[DFT (r2SCAN)] MnPt (P4/mmm): width of the hyperbolic energy window = 0.00 eV, chroma = 2, CIELAB L* = 85, a* (redness/greenness) = -1, b* color value (+ yellow, − blue) = 1, smallest eigenvalue of the plasma frequency tensor = 2.63 eV
[linear response in r²SCAN] Cu5Si (P-62m): total EPC strength = 0.33
[hybrid DFT (HSE06)] BeB₂C₂ (Pmmn): magnetization M = 0.00 μB/atom
[DFT (r2SCAN)] BaTe2 (I4/mcm): magnetization M = 0.00 μB/atom
[AMSET without the carriers' screening of phonons (r²SCAN's bands fitted to HSE06's, with spin-orbit coupling)] Zn2TeS (Cm): μ_e (AMSET, 300 K) = 375 cm² V⁻¹ s⁻¹, maximum n-type power factor at room temperature (AMSET) = 3.0 μW/(cm K²), Seebeck coefficient calculated with AMSET at room temperature and an electron concentration of 10¹⁹ cm⁻³ = -102 μV K⁻¹, peak n-type ZT at room temperature with an assumed lattice thermal conductivity = 0.08, second-best-axis μ_n at room temperature computed with AMSET = 372 cm² V⁻¹ s⁻¹, Fröhlich scattering rate for electrons in the pristine material at room temperature = 27.1 per ps
[DFT (r2SCAN)] (131)-oriented Ba₂GeTe₄ surface (Ama2): surface energy per unit area = 0.35 J m⁻²
[DFT (r2SCAN)] ErRh₂Si₂ (I4/mmm): V/N = 16.0 Å^3/atom
[r²SCAN+U] Al₂V₂O₇ (C2/c): rigidity modulus = 56 GPa, elastic modulus (E) = 148 GPa
[DFT (r2SCAN)] Nb₂Si (I4/mcm): rigidity modulus = 107 GPa, elastic modulus (E) = 273 GPa
[Boltzmann equation in the hybrid HSE06] In2HfO5 (Pnma), temperature: 300: HSE06-BTE ⟨κ_l⟩ at room temperature = 2.54 W/mK, HSE06-BTE phonon thermal conductivity at room temperature, minimised over all directions = 2.04 W/mK, κ_L,max/κ_L,min at room temperature (HSE06, BTE) = 1.42, avg. phonon linewidth/frequency (300 K, BTE, HSE06) = 6.06 %, relative weight of the Wigner coherence term in κ_lat at room temperature (BTE with the HSE06 hybrid functional) = 27.95 %
[DFT (r2SCAN)] Sr2TmTaO6 (Imm2), (101) surface (remark: perhaps lowered by a distortion): surface energy per unit area = 1.16 J m⁻²
[DFT (r2SCAN)] Tm₅Cd₃ (P4/mmm) (remark: 4f levels left out): theoretical E_gap = 0.00 eV
[DFT (r2SCAN)] SrCa₃O₄ (C2/m): V/N = 14.6 Å^3/atom
[DFT (r2SCAN)] TlSbTeO6 (Imma), no spin: volumetric mass density = 6.94 g/cm³, crystal binding energy relative to isolated atoms = 3.90 eV atom⁻¹
[r²SCAN+rVV10] Ca2La2MgTi3O12 (P1): rigidity modulus = 96 GPa, elastic modulus (E) = 244 GPa
[DFT (r2SCAN)] (0001)-oriented FeNb₃Se₆ surface (P6₃22): surface energy per unit area = 0.49 J m⁻²